DFT results

- atomic H adsorbed on α-cristobalite SiO2(101) with 4.9 single silanols per nm², coverage 0.61 per nm²: r2SCAN+rVV10 shortest non-bonded adsorbate H to surface Si distance 3.29 Å